Calculated properties

amorphous In-Ga mixed oxide with a molar In-to-Ga ratio of 1:2, O atom (bonded to 2 In and 2 Ga; 3.17 Å from the defect) at an O vacancy (charge 0; the missing O was bonded to 3 Ga; nearest metals Ga at 1.6 Å, Ga at 1.7 Å, Ga at 2.3 Å, Ga at 2.9 Å and Ga at 3.1 Å) by DFT (r2SCAN) (remark: such values missed their lab check; a learned potential made the glass) => ¹⁷O quadrupole coupling C_Q (eQV_zz/h) 2.06 MHz, asymmetry parameter of the nuclear quadrupole interaction 0.73
amorphous oxide with a metal composition of In:Ga:Zn = 1:1:4, O atom (bonded to 1 Ga and 2 Zn; to 1 Ga and 3 Zn without the defect; 3.79 Å from the defect) at interstitial H (charge -1; as a hydroxyl; nearest metals Ga at 2.5 Å, Zn at 2.6 Å, Zn at 2.6 Å, Zn at 2.9 Å and Ga at 2.9 Å) by LAK on r2SCAN geometries (remark: such values missed their lab check; a learned potential made the glass; it may ionize in a larger cell; metals trap two of the electrons, and in HSE06 such forms are almost never as stable as charge +1) => ¹⁷O quadrupole coupling C_Q (eQV_zz/h) -3.46 MHz
amorphous In-Zn oxide (In:Zn = 2:1), O atom (bonded to 2 In and 2 Zn; to 2 In and 1 Zn without the defect; 2.96 Å from the defect) at two interstitial H from a split H2 (charge 0; as one H on metal and a hydroxyl; the metals nearest to either H are Zn at 1.6 Å, Zn at 1.7 Å, In at 2.6 Å, Zn at 2.6 Å and In at 2.6 Å) by HSE06 on r2SCAN geometries (remark: such values missed their lab check; a learned potential made the glass) => ¹⁷O quadrupole coupling C_Q (eQV_zz/h) 3.81 MHz
amorphous Ga-Zn mixed oxide with a molar Ga-to-Zn ratio of 2:1, O atom (bonded to 3 Ga at 1.87 to 1.91 Å), non-defective cell, melt-quench realization 6 by LAK on r2SCAN geometries (remark: such values missed their lab check; a learned potential made the glass) => ¹⁷O quadrupole coupling C_Q (eQV_zz/h) 4.66 MHz